First-principles data

Crystal	Space group	System	Functional	Work function [eV]
intermetallic Pt2Cu	Pnma	(001) face, slab thickness = 16.2 Å	HSE06	5.1